Calculated properties

Compound; Space group; System; Theory; Remark; Result; experiment
orthorhombic ordered Si0.5Ge0.4Sn0.1; #44; C substitutional on Ge (next to 4 Ge), 1 in 20; r2SCAN; -; energy of substitution 2.2 eV; -
orthorhombic In2Ga2P3As; #25; -; PBEsol; -; "calculated largest Eg near the Fermi energy 0.534 eV; calculated HOMO-LUMO gap 0.534 eV"; -
orthorhombic HPbOCl; #62; Sb substitutional on Pb, 1 in 8; rev-vdW-DF2; -; "length of lattice vector a 7.071 Å; b-axis length 4.037 Å; cell length c 9.785 Å; average distance from the dopant site to its 3 nearest neighbors 2.215 Å; volumetric strain based on volume per atom 0.405 %"; -
Cd3Se2Te; Cmc21; (110) surface, 8.7 Å film; r2SCAN; -; E_vac − E_CBM 4.0 eV; -
TiO2; P6222; -; PBEsol; -; "length of lattice vector a 5.706 Å; cell length c 6.267 Å; theoretical density 2.252 g/cm^3; avg. NN distance rNN 1.806 Å; shortest interatomic contact 1.806 Å"; TiO2 (rutile, P42/mnm): density = 4.23 g/cm³ (from specific gravity)
HfZrS3Te; Cm; sheet, 5 layers; rVV10; -; density of electronic states g(E) within roughly 0.2 eV on either side of the Fermi level 0.116 states/eV per atom; -
triclinic RbKH2In2B2P4O18; #1; -; LAK; doubtful: it includes the strain energy of another functional's geometry; E_f -2.4 eV per atom; -
Cd3Zn2S5; Cm; (010) surface, 4.0 Å film; PET-OMat-S (machine-learned potential); -; γ_surf 0.3 J/m2; -
t-HfO2 (100) surface; -; 14.2 Å film; PBEsol; -; "avg. NN distance rNN 2.024 Å; film thickness t from the outermost nuclear positions 13.01 Å; shortest interatomic contact 1.988 Å"; -
orthorhombic RbCuBr3 (010) surface; #60; 6.1 Å film; LDA; not the ground state; magnetization M 0.0 μB/atom; -
monoclinic Li3Mg2 (001) surface; #12; 8.9 Å film; PET-OMat-S (machine-learned potential); -; γ_surf 0.7 J/m2; -
rhombohedral PdNiSi4; #166; neutral antisite Ni on the Si sublattice (10-fold site), 24-atom cell, from the pure elements; MACE-MPA-0 (machine-learned potential); doubtful: it relaxed to a cell whose proportions differ from the given one's by over 8%; energy of formation -0.7 eV; -